We ran optB88-vdW//rev-vdW-DF2 on a TaCl5 adsorbate on Si-terminated TaSi2(10-12) bearing 13.8 H atoms nm⁻² (periodic surface cell of 1.53 square nanometres) (remark: the same calculation in rev-vdW-DF2 missed its lab check on clean surfaces) and found that its adsorption energy (negative if bound) is -1.11 eV.
We ran HSE06-D3(BJ)//r²SCAN+rVV10 on the etch step (*O)3Si(OH) + HF(g) → (*O)2SiF(OH) + *OH (HF breaking the Si-O back bond, with a neighbouring group of the surface as the proton's relay) on amorphous SiO2 with 1.4 free OH per nm² (at the Si that starts bonded to O at 1.62, O at 1.64, O at 1.64 and O at 1.66 Å, whose 1.64 Å bond breaks, 1.45 nm² cell) (remark: not checked against measurements; one patch of a glass that a learned potential made; one site of one small amorphous model; the surface is metastable, as it has a lower form) and found that its adsorption energy before reaction (negative if bound) is -0.58 eV and its reaction energy (from the separated reactants to the product, at the best site found) is -2.21 eV.
We ran r2SCAN on niobium interstitial in amorphous Ti37Al27C36 (initially placed in the largest voids and relaxed, averaged over sites) (remark: this method missed its lab check; a learned potential made the glass; an estimate, as the glass settled further at some sites; other atoms move most in some hops; single hops understate the barrier to diffusion) and found that its solution energy at the easiest hop's saddle (against bulk Nb) is 1.36 eV.
When La-substituted BaZrO3 perovskite (2 La replacing Ba, 1 Ba vacancy, 8-f.u. cell) (lowest in energy of the configurations tested, no applied stress, space group Pm) is calculated with r²SCAN+rVV10 (remark: not checked against measurements), the largest displacement of O from its ideal site is 0.46 Å.
We ran PBEsol on HSE06 geometries on a gallium atom occupying an aluminum lattice site complexed with a nitrogen vacancy in 2H-aluminum nitride (charge 0, spin 1/2, about C1 symmetry, nucleus: Al with 3 N at 1.87 to 1.90 Å, 3.13 Å from the atom with the most spin) (remark: the isotropic part lacks core polarization) and found that its isotropic ²⁷Al hyperfine coupling a is 133 MHz and its axial ²⁷Al hyperfine coupling b (A∥ = a + 2b) is 11.1 MHz.
We ran HSE06 ΔSCF on r²SCAN+rVV10 geometries on an Al atom (in C2H6Al; bonded to 2 C, and to 2 O of the surface) of the adsorbed product of the step O-H* + AlMe3 → O-AlMe2* + CH4 on hydroxylated (0001) surface of hexagonal La2O3 with 10.0 OH groups per nm² (at a coverage of 0.83/nm²) (remark: not checked against measurements; one of several forms of this termination; the surface is metastable, as it has a lower form; the product may have lower forms; a little less sure, as it converged slowly) and found that its core-level Al 2p3/2 binding-energy shift (relative to Al bonded to 3 C in gaseous AlMe3) is -3.12 eV.
When an F atom (bonded to Xe, and to Hf of the surface) of intact adsorbed XeF2 on bare m-HfO2(001) surface (at a coverage of 0.95/nm²) is calculated with HSE06 ΔSCF on r²SCAN+rVV10 geometries (remark: not checked against measurements; the surface is metastable, as it has a lower form; at best metastable, as a reacted form is lower; less sure, as electrons probably drifted into a level that the hole pulls down), the core-level F 1s binding-energy shift (relative to F bonded to Xe in gaseous XeF2) is -0.11 eV.
We ran r²SCAN on HSE06 geometries on a lithium atom occupying a zinc lattice site complexed with a nitrogen atom occupying an oxygen lattice site in wurtzite zinc oxide (charge -1, spin 1/2, about C3v symmetry, nucleus: Li with 3 O at 1.92 Å and 1 N at 2.32 Å, part of the defect, 2.32 Å from the atom with the most spin) and found that its isotropic ⁷Li hyperfine coupling a is 5.70 MHz, its axial ⁷Li hyperfine coupling b (A∥ = a + 2b) is 3.25 MHz, its quadrupole coupling eQVzz/h of ⁷Li is -0.29 MHz and its net spin on the atom (in its Voronoi cell) is 0.036 electrons.
When an O atom (bonded to 4 In; 3.31 Å from the defect) at an O vacancy with one H 2.1 Å away (charge -1; as H on metal; the missing O was bonded to 3 In; the metals nearest to the vacant site are In at 1.6 Å, In at 1.8 Å, In at 2.1 Å, In at 3.6 Å and In at 3.8 Å) in amorphous In2O3 is calculated with HSE06 on r²SCAN geometries (remark: such values missed their lab check; a learned potential made the glass; it may ionize in a larger cell; metals trap two of the electrons, and in HSE06 such forms are almost never as stable as charge +1), the quadrupole coupling C_Q of ¹⁷O is -1.95 MHz.
When an In atom (bonded to 5 O; 3.17 Å from the defect) at interstitial H (charge -1; as H on metal; nearest metals Zn at 1.7 Å, Zn at 1.7 Å, In at 3.2 Å, In at 3.2 Å and Zn at 3.5 Å) in amorphous phase of In-Ga-Zn-O with 2:1:2 cation stoichiometry is calculated with HSE06 on r²SCAN geometries (remark: such values missed their lab check, which had only other elements; a learned potential made the glass; usually not the lowest form at this charge), the quadrupole coupling C_Q of ¹¹⁵In is 323 MHz.
When gaseous Ir(C2H4)2 (name: bis(ethylene)iridium) is calculated with G0W0@ωB97X-D3(BJ)//ωB97X-D3(BJ) (remark: not checked against measurements), the binding energy of occupied level 7 (counted from the highest, with levels of like energy grouped) is 9.3 eV, the binding energy of occupied level 8 (counted from the highest, with levels of like energy grouped) is 10.3 eV, the binding energy of occupied level 9 (counted from the highest, with levels of like energy grouped) is 12.1 eV, the binding energy of occupied level 10 (counted from the highest, with levels of like energy grouped) is 12.9 eV, the binding energy of occupied level 11 (counted from the highest, with levels of like energy grouped) is 14.5 eV and the binding energy of occupied level 12 (counted from the highest, with levels of like energy grouped) is 15.2 eV.
We ran rev-vdW-DF2 on the F in-diffusion saddle point at the (111)-oriented Ir surface (1.7 F atoms/nm², between the most stable surface site and the most stable site 2.15–4.3 Å below the surface) (remark: the saddle leads to a state with a displaced host atom) and found that its height of F above the clean surface's top atoms is 0.13 Å, its distance from F to the nearest Ir is 2.09 Å and its Bader charge of F is -0.64 e.
We ran harmonic transition-state theory on optB88-vdW//rev-vdW-DF2 on the reaction HfCpCl3* + H* → HfCpCl2* + HCl* on Hf/N-terminated HfN(100) (remark: the same calculation in rev-vdW-DF2 missed its lab check on barriers; freeing the products takes more than this barrier; only an estimate, as no saddle converged; a reactant or product has no intact minimum) and found that its log10 of the forward rate constant in s⁻¹ (200 °C, per site at unit coverages) is -16.0, its log10 of the forward rate constant in s⁻¹ (300 °C, per site at unit coverages) is -10.9 and its log10 of the forward rate constant in s⁻¹ (400 °C, per site at unit coverages) is -7.2.
We ran HSE06 on a palladium atom occupying an aluminum lattice site in ordered Ga0.5Al0.5Sb (P-4m2, no. 115) (ordered compound, μ_i set to the pure elements) (remark: a hybrid suits this metal reservoir poorly; not checked against measurements) and found that its formation energy with Fermi level in mid gap is 1.32 eV, its most stable charge with Fermi level in mid gap is -1 e, its formation energy with Fermi level at valence band top (charge 0) is 1.37 eV, its formation energy with Fermi level at valence band top (charge -1) is 1.87 eV and its formation energy with Fermi level at valence band top (charge -2) is 2.70 eV.
We ran r2SCAN on Be on Si's site next to Ti on Si's site in 4H-SiC (P63mc) (in its lowest form at each charge) (remark: the spin is unsure; not checked against measurements) and found that its lowest principal value of the elastic dipole (positive if it expands the crystal) (charge 0) is 2.5 eV, its middle principal value of the elastic dipole (positive if it expands the crystal) (charge 0) is 5.6 eV and its highest principal value of the elastic dipole (positive if it expands the crystal) (charge 0) is 8.8 eV.
We ran HSE06 on Ga_As near the Al2O3/In0.5Ga0.5As(001) heterointerface on the cation-terminated face (in In0.5Ga0.5As, 4.7 Å from Al2O3/In0.5Ga0.5As interface 2, lower cation-terminated In0.5Ga0.5As(001) face, site coordinated by 2 Ga and 2 In) (remark: one site in one model; shallow levels aren't counted) and found that its stable charge with the Fermi level at the VBM of In0.5Ga0.5As is 0.00 e and its stable charge with the Fermi level at the CBM of In0.5Ga0.5As is -1 e.
We ran transition-state theory on rev-vdW-DF2//r²SCAN+rVV10 on the reaction GeCl2(g) + H* → GeHCl2* (insertion in a surface bond) at a surface Si atom on Si(111)-H surface (1.15 nm² simulation cell) (remark: not checked against measurements) and found that its log10 of the rate of crossing the barrier in s⁻¹ (from the gas at 1 Torr, per free site, 400 °C) is -4.9, its log10 of the rate of crossing the barrier in s⁻¹ (from the gas at 1 Torr, per free site, 600 °C) is -3.4, its log10 of the rate of crossing the barrier in s⁻¹ (from the gas at 1 Torr, per free site, 800 °C) is -2.4, its log10 of the rate of crossing the barrier in s⁻¹ (from the gas at 1 Torr, per free site, 1000 °C) is -1.7, its log10 of the rate constant of crossing the barrier in s⁻¹ (from the adsorbed state, 400 °C) is 3.5 and its log10 of the rate constant of crossing the barrier in s⁻¹ (from the adsorbed state, 600 °C) is 5.4.
When randomly placed Cl atoms on Si sites in TiSi2 (Fddd) (11.9 per 100 lattice sites, or 18% of the Si sites) is calculated with r²SCAN on PBEsol geometries, the density of states at the Fermi level is 0.40 states/(eV atom).
We ran ωB97X-D3(BJ) on the transition state of the gas-phase reaction Hf(N(CH3)2)3Cp + Si(NH2)4 → Hf(N(CH3)2)3(NH2) + Si(NH2)3(cyclo[CHCHCHCHCH]) (singlet path; second reactant: a molecular model of an amino group; surface modeled: silicon nitride) (remark: another of the model's groups binds in the highest saddle, which may lie too low) and found that its Hf-C distance (breaking bond) is 3.23 Å, its Hf-C Mayer bond order (breaking bond) is 0.15, its Si-N distance (breaking bond) is 1.80 Å, its Si-N Mayer bond order (breaking bond) is 0.93, its Hf-N distance (forming bond) is 2.34 Å and its Hf-N Mayer bond order (forming bond) is 0.51.
We ran RPBE on r²SCAN geometries on antimony diffusion via vacancies in Ti2AlC (P63/mmc, no. 194) (substitutional on the Al site, paired with V_Al) (remark: the same calculation in r2SCAN missed its lab check; diffusion in real samples may be far faster) and found that its activation energy of diffusion with equilibrium vacancies (against bulk Al) is 3.40 eV.
We ran r2SCAN on an extra Rh atom in amorphous As2Se3 (charge 0, mean over cells' lowest sites) (remark: a learned potential made the glass; the guest binds to a flaw of the glass in some cells) and found that its Bader charge of Rh is 0.20 e and its net spin moment is 1 μB.
When atomic O adlayer on the Al/Cu-terminated θ-CuAl2(101) surface (periodic surface cell of 1.41 square nanometres) is calculated with optB88-vdW//rev-vdW-DF2 (remark: not checked against measurements), the mean formation energy per adsorbate (0.7 per nm², against O2(g)) is -4.27 eV.
When Ca on Al's site in RuAl (Pm-3m) (rich limits set by the pure elements or spontaneous vacancies, ignoring other compounds) is calculated with optB86b-vdW on r²SCAN geometries (remark: not checked against measurements), the solution energy (Ru-rich, Ca from bulk Ca) is 2.02 eV and the solution energy (Al-rich, Ca from bulk Ca) is 3.28 eV.
When Cl on As's site in zinc-blende GaAs (F-43m) (charge 0, C2v symmetry, atom: the defect's Cl, with 4 Ga as neighbours) is calculated with PBEsol at r²SCAN's lattice, the single-atom (Einstein) wavenumber (stiffest axis, with all other atoms held, 64-site cell, one k-point) is 202 cm-1.
We ran LAK on r²SCAN geometries on an O atom (bonded to 2 Ga and 1 Zn at 1.83 to 2.00 Å) in amorphous ternary oxide containing gallium and zinc in a mole ratio of 1 to 1 (pristine, quenched model 7) (remark: such values missed their lab check; a learned potential made the glass; the sign means little, as η is near 1) and found that its quadrupole coupling C_Q of ¹⁷O is 3.88 MHz.
When the SiHCl(CH3)2 + AlH3 → SiH2ClCH3 + AlH2(CH3) ligand-exchange transition state in the gas phase (singlet-state reaction) is calculated with ωB97X-D3(BJ), the magnitude of the imaginary frequency is 179 cm-1, the Si-Al distance (additional bond between the two reactants) is 2.60 Å, the Si-Al Mayer bond order (additional bond between the two reactants) is 0.32 and the total Hirshfeld charge on the first reactant's atoms is 0.02 e.
When the reaction Rh(EtCp)(chd)* → Rh(cyclo[CH2CHCHCHCHCH])(EtCp)* + H* on Rh(111) precovered with 7.6 CO per nm² (1.57 nm² cell, chd: 1,3-cyclohexadiene) is calculated with optB88-vdW//rev-vdW-DF2 (remark: the same calculation in rev-vdW-DF2 missed its lab check on clean surfaces' barriers; any barrier to entering the layer is left out), the energy of the transition state relative to the gas-phase reactant is -1.55 eV.
We ran r²SCAN on HSE06 geometries on an arsenic atom occupying a germanium lattice site complexed with a fluorine atom occupying an oxygen lattice site in rutile germanium dioxide (P42/mnm, no. 136) (charge +1, spin 1/2, about Cs symmetry, nucleus: O with 2 Ge at 1.86 to 1.93 Å and 1 As at 1.90 Å, 1.9 Å from the atom with the most spin) (remark: this charge is never the stable one) and found that its quadrupole coupling eQVzz/h of ¹⁷O is 8.33 MHz and its net spin on the atom (in its Voronoi cell) is 0.114 electrons.
When sulfur in an interstitial position in tungsten disilicide (I4/mmm, no. 139) (most favorable position, S surrounded by 6 Si and 2 W atoms) is calculated with r2SCAN (remark: rough, from a coarse k-mesh), the relaxation volume is 23.9 Å³.
We ran DLPNO-CCSD(T)/CBS//B3LYP-D4 plus ωB97M-V/SMD solvation on the cleavage of the Si–O bond by aqueous OH⁻ in the SiF3-OSiH3 cluster model of SiO2 (1 M etchant, 4 more waters treated explicitly, associative channel) (remark: this method missed its lab check; no saddle was found, so a constrained structure stands in for it; in ωB97M-V/SMD it lies below a neighboring minimum, so is no barrier from that side) and found that its Gibbs energy of the first transition state relative to the separated reactants (Si-O forms and H transfer, 25 °C) is 33.2 kJ/mol.
We ran PBEsol on rescaled r²SCAN geometries on C at a vacancy trap on the Ru sublattice of ruthenium dioxide (P42/mnm, no. 136) (C coordinated by 3 O, vacancy formation energy included, referenced to diamond and elemental Ru) (remark: not checked against measurements; run without spin, though r2SCAN would give the crystal moments) and found that its solution energy (without zero-point energy) is 2.01 eV.
When an aluminum atom occupying a zirconium lattice site complexed with a tungsten atom occupying a hafnium lattice site in ordered Hf0.5Zr0.5O2 (Pc, no. 7) (polar orthorhombic phase, Hf and Zr in alternate (001) planes, charge -3, spin 1, about C1 symmetry, nucleus: Zr with 7 O at 2.06 to 2.45 Å and 1 W at 2.77 Å, 2.77 Å from the atom with the most spin) is calculated with HSE06, the net spin on the atom (in its Voronoi cell) is -0.093 electrons, the net s spin on the atom (in its PAW sphere) is -0.012 electrons, the net p spin on the atom (in its PAW sphere) is -0.001 electrons, the net d spin on the atom (in its PAW sphere) is -0.070 electrons and the net f spin on the atom (in its PAW sphere) is 0.001 electrons.